According to DFT-PBEsol, In5Ga2P7 [R3m] has a direction-averaged hole mass mh (harmonic mean) of 0.154 m_0, an arithmetic mean of the Voigt and Reuss shear moduli of 35.75 GPa, a VRH-averaged elastic modulus E of 91.69 GPa, a stiffness matrix element C11 of 122.9 GPa and a stiffness matrix element C12 of 45.12 GPa.

At the DD-RSH-CAM level, ScAl3N4 [P3m1] (+1% biaxial strain in the (0001) plane) shows a theoretical energy gap of 5.10 eV.

At the DFT (LDA) level, Mg2CuSn [F-43m] (remark: doubtful: it includes the strain energy of another functional's geometry) shows a formation energy of 0.05 eV per atom.

According to SCAN, SrMgPdSi2 [F222] has an electronic DOS in a window of about ±0.4 eV centered on the Fermi energy of 0.331 states/eV per atom.